{"compound": "ZnCuLi₄Si₂", "space_group": "No. 115", "method": "r2SCAN meta-GGA", "density [g/cc]": 3.44, "energy relative to competing phases [meV atom⁻¹]": 0, "cohesion energy [eV per atom]": 2.93, "density of states at the Fermi level [per eV per atom]": 0.19}
{"compound": "ZnSiSe3", "space_group": "Cm", "method": "r2SCAN+rVV10", "density [g/cc]": 4.68, "cohesion energy [eV per atom]": 3.48}
{"compound": "PdTe4", "space_group": "Pmna", "method": "r2SCAN+rVV10", "density [g/cc]": 7.29, "energy relative to competing phases [meV atom⁻¹]": 69, "cohesion energy [eV per atom]": 3.03, "density of states at the Fermi level [per eV per atom]": 0.38}
{"compound": "Hf₆CN₅", "space_group": "No. 12", "method": "r2SCAN meta-GGA", "density [g/cc]": 13.58, "energy relative to competing phases [meV atom⁻¹]": 11, "cohesion energy [eV per atom]": 7.60, "density of states at the Fermi level [per eV per atom]": 0.25}
{"compound": "Sn₅ZnNa₂", "space_group": "No. 122", "method": "r2SCAN meta-GGA", "density [g/cc]": 5.15, "energy relative to competing phases [meV atom⁻¹]": -11, "cohesion energy [eV per atom]": 2.63}
{"compound": "Sn₃InAs", "space_group": "No. 44", "method": "r2SCAN+rVV10", "density [g/cc]": 5.63, "energy relative to competing phases [meV atom⁻¹]": 42, "cohesion energy [eV per atom]": 3.29, "density of states at the Fermi level [per eV per atom]": 0.01}
{"compound": "Lu3Ga5O12", "space_group": "Ia-3d", "method": "r2SCAN meta-GGA", "density [g/cc]": 7.85, "energy relative to competing phases [meV atom⁻¹]": -24, "cohesion energy [eV per atom]": 5.85}
{"compound": "NbO2", "space_group": "Pnma", "observed": "NbO2 (tetragonal, I41/a): density = 5.9 g/cm³ (theoretical density), cohesive energy = 6.9272 eV per atom (0 K)", "method": "r2SCAN meta-GGA", "density [g/cc]": 5.46, "energy relative to competing phases [meV atom⁻¹]": 164, "cohesion energy [eV per atom]": 6.67, "density of states at the Fermi level [per eV per atom]": 0.09}
{"compound": "Bi₃S₄", "space_group": "No. 166", "method": "r2SCAN meta-GGA", "density [g/cc]": 6.60, "energy relative to competing phases [meV atom⁻¹]": 111, "cohesion energy [eV per atom]": 2.94, "density of states at the Fermi level [per eV per atom]": 0.31}
{"compound": "tetragonal BaC2", "space_group": "I4/mmm", "observed": "density = 3.895 g/cm³ (tetragonal, X-ray)", "method": "r2SCAN+rVV10", "density [g/cc]": 3.92, "energy relative to competing phases [meV atom⁻¹]": 66, "cohesion energy [eV per atom]": 5.96}
{"compound": "ReBa₂LiN₄", "space_group": "No. 11", "method": "r2SCAN meta-GGA", "density [g/cc]": 6.29, "energy relative to competing phases [meV atom⁻¹]": -133, "cohesion energy [eV per atom]": 5.02}
{"compound": "YWB4", "space_group": "Pbam", "method": "r2SCAN+rVV10", "density [g/cc]": 8.29, "energy relative to competing phases [meV atom⁻¹]": -44, "cohesion energy [eV per atom]": 6.97}
{"compound": "As₂Te₂Se", "space_group": "No. 14", "method": "r2SCAN+D4", "density [g/cc]": 5.43, "energy relative to competing phases [meV atom⁻¹]": 8}
{"compound": "GaPtTi", "space_group": "No. 194", "method": "r2SCAN meta-GGA", "density [g/cc]": 11.32, "cohesion energy [eV per atom]": 5.29, "density of states at the Fermi level [per eV per atom]": 0.452}
{"compound": "Be₁₈CuBSe₂₀", "space_group": "No. 121", "method": "HSE06 hybrid DFT", "density [g/cc]": 4.42, "energy relative to competing phases [meV atom⁻¹]": 8}
{"compound": "bismuth oxysulfide", "space_group": "No. 58", "method": "r2SCAN meta-GGA", "density [g/cc]": 8.87, "energy relative to competing phases [meV atom⁻¹]": -29, "cohesion energy [eV per atom]": 3.68}